crystal; symmetry; case; method; remark; highest Γ-point phonon frequency [cm^-1]
CuAu-type In0.5Ga0.5As; -; -; PET-MAD-S 1.6 (machine-learned potential); without LO-TO splitting; 239
KCuTiN2; P-4m2; +1% biaxial strain in the (001) plane, other dimensions held; DFT (PBEsol); without LO-TO splitting; 529
rhombohedral ordered Sn0.5Ge0.5S0.5Te0.5; No. 160; -; DFT (r2SCAN); without LO-TO splitting; 213
trigonal ZnGePAs; No. 156; -; DFT (PBEsol); without LO-TO splitting; 365
rhombohedral Mn3Co2O5; No. 166; -; rigid-ion Morse (force field); without LO-TO splitting; 636
monoclinic ordered Ge0.25Si0.75O2; No. 12; -1.6% biaxial strain in the (001) plane; DFT (PBEsol); without LO-TO splitting; 913
monoclinic SiGeAs2O; No. 4; -; SevenNet-l3i5 (machine-learned potential); "doubtful: it relaxed to a cell whose proportions differ from the given one's by over 8%; without LO-TO splitting"; 799
tetragonal Cu2ZnZrS4; No. 82; -; revPBE; without LO-TO splitting; 350